Computed values

[PBEsol+DMFT] CoNi5 [Cmmm], on the lattice of CoPd5: calculated band gap E_g = 0.00 eV